Computed values

| Compound | System | Method | Remark | Sublimation entropy at 298 K and 1 bar [J/(mol K)] |
|---|---|---|---|---|
| sublimation of 1/4 Nb4F20(s) to NbF5(g) | molecular crystal, space group C2/m, Z = 1 in the primitive cell | rev-vdW-DF2 | this method missed its lab check on differences between like compounds; probably too high, as the crystal has no thermal expansion or disorder | 183 |
| solid Zr(C8H13O3)4 (C8H13O3 has SMILES CC([O-])=CC(=O)OC(C)(C)C) | molecular crystal, space group I41/a, 2 formula units per primitive cell | rev-vdW-DF2 | this method missed its lab check on differences between like compounds; probably too high, as the crystal has no thermal expansion or disorder; a very soft mode may overstate the entropy and pressure | 326 |